VPu$_{2}$CrO$_{6}$ (space group P2$_{1}$/c) / r²SCAN / volume: 11.5 Å³/atom